First-principles data

According to one-shot HSE06 on r2SCAN+rVV10 orbitals and geometries, a Pca2_1 Hf0.5Zr0.5O2 (111) slab in vacuum (5 cation layers) (polar axis c, Hf and Zr in alternate planes, at -1.5% biaxial strain, with 1 × (OH⁻ added on the positive face and H⁺ added on the negative face) per 44 Å² cell) (remark: not checked against measurements) has a surface energy (mean of both faces, relative to the equally strained crystal and free H2O at 0 K) of 0.85 J/m2, an energy relative to the bulk monoclinic (P21/c) phase without strain and free H2O at 0 K of 317.7 meV per cation, an energy of the equally strained crystal that it was cut from relative to the bulk monoclinic (P21/c) phase without strain of 85.2 meV per cation and an energy change from the bare film (per pair of charges put on the faces, taking up H2O, negative if favorable) of -2.110 eV.
According to r2SCAN on r2SCAN+rVV10 geometries, an unsupported (001) nanosheet comprising 8 cationic layers of m-ZrO2 (P21/c) (2 O replaced by 2 F apiece on each surface per 27 Å² cell) (remark: not checked against measurements) has a surface energy (mean of both faces, relative to the crystal and free HF and H2O at 0 K) of -1.10 J/m2, an energy relative to the bulk monoclinic (P21/c) phase and free HF and H2O at 0 K of -229.9 meV per cation, an energy change from the bare film (per O replaced by 2 F, taking up HF and giving off H2O, negative if favorable) of -2.246 eV and a magnitude of the difference between its faces' vacuum levels of 0.00 eV.
According to RPBE//rev-vdW-DF2, a (110)-oriented surface of orthorhombic HfSi (hafnium monosilicide) (space group #62) (outer planes as cut: Hf/Si/Si/Hf at depths of 0.0/0.4/0.7/1.2 Å, axes: 6.9 × 3.8 × 5.2 Å) (remark: not checked against measurements) has a surface energy of 1.62 J/m2.
At the r2SCAN on r2SCAN+rVV10 geometries level, a free-standing (110) film of 2 cation layers cut from tetragonal (P42/nmc) HfO2 (indexed on a 3.6 × 3.6 × 5.2 Å cell, bare, held to its symmetry) (remark: not checked against measurements; keeps its phase only while its symmetry is held) shows a surface energy (mean of both faces) of 2.94 J/m2, an energy relative to the bulk monoclinic (P21/c) phase of 2532.1 meV per cation and a magnitude of the difference between its faces' vacuum levels of 0.00 eV.
At the r2SCAN+rVV10//rev-vdW-DF2 level, a (100)-oriented surface of orthorhombic TiSi (titanium monosilicide) (space group #62) (outer planes as cut: Si/Ti/Ti/Si at depths of 0.0/0.9/1.8/2.7 Å, axes: 6.5 × 3.6 × 5.0 Å) (remark: not checked against measurements) shows a surface energy of 3.00 J/m2.
According to RPBE on rescaled PBEsol geometries, a (132)-oriented surface of CoSi2 (cobalt disilicide) (unreconstructed fluorite lattice, miscut from (111), terraces capped by a whole Si-Co-Si triple layer, third most favourable edge in PBEsol with chemical potentials halfway between their limits, 4-coordinate Co as the most undercoordinated atom, 1 Si atom missing per repeat compared with the bulk and terraces) (remark: not checked against measurements) has a surface energy (chemical potentials midway between the pure elements' limits) of 1.75 J/m2.
At the PBEsol on r2SCAN+rVV10 geometries level, the 3-cation-layer rutile (P42/mnm) SnO2(100) slab in vacuum (pristine surface) (remark: not checked against measurements) shows a surface energy (mean of both faces) of 1.27 J/m2, an energy relative to the bulk rutile (P42/mnm) phase of 802.1 meV per cation and a magnitude of the difference between its faces' vacuum levels of 0.00 eV.
At the RPBE//rev-vdW-DF2 level, a (331)-oriented surface of cubic NiSi2 (nickel disilicide) (space group #225) (outer planes as cut: Si/Si/Ni/Si at depths of 0.0/0.6/0.9/1.2 Å) (remark: not checked against measurements) shows a surface energy (at mid-range chemical potentials) of 1.11 J/m2.
At the one-shot HSE06 on r2SCAN+rVV10 orbitals and geometries level, a free-standing (100) film of 6 cation layers cut from θ (C2/m) Al2O3 (indexed on a 11.8 × 2.9 × 5.6 Å cell, 2×1 cell, with 2 NH3 taken up on each face per 33 Å² cell) (remark: not checked against measurements) shows a surface energy (mean of both faces, relative to the crystal and free NH3 at 0 K) of 0.19 J/m2, an energy relative to the bulk α (corundum, R-3c) phase and free NH3 at 0 K of 77.7 meV per cation, an energy of the crystal that it was cut from relative to the bulk α (corundum, R-3c) phase of 45.1 meV per cation and an energy change from the bare film (per NH3 taken up, negative if favorable) of -0.492 eV.
At the LDA on r2SCAN+rVV10 geometries level, a free-standing (0001) film of 4 cation layers cut from wurtzite (P63mc) GaN (2×2 cell, with 3 × (F⁻ added on the positive face and H⁺ added on the negative face) per 35 Å² cell) (remark: not checked against measurements) shows a surface energy (mean of both faces, relative to the crystal and free HF at 0 K) of 0.13 J/m2 and an energy relative to the bulk wurtzite (P63mc) phase and free HF at 0 K of 34.5 meV per cation.
According to optB88-vdW//rev-vdW-DF2, the orthorhombic Rh2Si (012) surface (space group #62) (outer planes as cut: Si/Si/Rh/Rh at depths of 0.0/0.2/0.4/0.5 Å, axes: 5.5 × 3.9 × 7.4 Å) (remark: not checked against measurements) has a surface energy (at mid-range chemical potentials) of 2.13 J/m2.